First-principles data

## HfO₂ (C2/m)
GGA-PBEsol results
shortest distance from Hf to another atom: 1.909 Å

## Ce2HfO6 (P-3m1)
GGA-PBEsol results
remark: doubtful
shortest distance from Hf to another atom: 2.113 Å